Calculations on Rh(acac)(CO)2 adsorbed on Rh(111) precovered with 1.3 acac per nm² (1.57 nm² cell, acac: acetylacetonate) with rev-vdW-DF2 yield a d_min(Rh_ads-Rh_surf) of 2.50 Å, a nearest-neighbour C_ads–Rh_surf distance of 1.93 Å, a nearest-neighbour O_ads–Rh_surf distance of 2.27 Å, a longest carbon-carbon bond length in the adsorbate of 1.51 Å, a d_max(Rh-O) within the adsorbate of 2.19 Å and a d_max(C-O) within the adsorbate of 1.33 Å.